DFT results

We ran r2SCAN+rVV10 on the reaction SiH3Cl(g) → SiH2Cl* + H* (dissociative adsorption) at two neighbouring top atoms (bare Si and bare Si) on otherwise hydrogen-terminated Si(111) surface (1.15 nm² surface cell) (remark: not checked against measurements) and found that its adsorption energy prior to reaction, negative for binding is -0.27 eV and its product energy referenced to the separated reactants is -2.53 eV.
When the etch step (*O)2HfF2 + HCl(g) → (*O)HfClF2···*OH (HCl adding across the Hf-O back bond; once the site has reacted with 1 HF; Hf in place of the reacting Si atom; the site also has a dative bond to *OH) on α-cristobalite SiO2(101) with 4.9 single silanols per nm² (1.63 nm² cell) is calculated with r2SCAN+rVV10 (remark: not checked against measurements), the pre-reaction adsorption energy (negative = favorable) is -0.46 eV, the relative energy of the product (separated reactants = 0) is -0.61 eV and the reaction energy from separated reactants to product at the most favorable site found is -0.74 eV.